Simulation summary

1. uncovered TiN(100) compared with amorphous SiO2 having an OH density of 4.1 nm⁻², initial uptake of (benzene)(1,3-cyclohexadiene)ruthenium after the inhibitor acetic acid (100 Pa; a full layer wherever it stays), gas-phase precursor at a pressure of 10 Pa: transition-state theory on optB88-vdW//r²SCAN+rVV10 (no better than guessing on published processes) (remark: r2SCAN+rVV10 missed its lab check on sticking probabilities; first steps on ideal surfaces, not a film's selectivity; one patch of a glass that a learned potential made; the slab has a lower form; this approach missed its lab check on selectivity; uptake on SiO2 may be too low; uptake on TiN(100) is rough) log10 of the uptake rate on TiN(100) over that on SiO2 (150 °C) -25.6